Calculated properties

Crystal  Space group  Method  Remark  Theoretical band gap [eV]
rhombohedral lanthanum ferrite  R3̄c, #167  hybrid DFT (HSE06)  doubtful  1.88